First-principles data

At the r²SCAN+rVV10 level, CrTi2Te6 (P-3m1) shows an unsigned quadrupole coupling constant (QCC) of Ti of 15.0 MHz and a highest nuclear quadrupole resonance frequency of titanium of 3.22 MHz.